{"formula": "Ga₄PAs₃", "sg": "#38", "case": "(001)-plane biaxial strain: +1.5%", "xc": "PET-OMat-S (machine-learned potential)", "lowest q = 0 optical phonon frequency ν_opt (minus sign if imaginary) [cm⁻¹]": 58.55}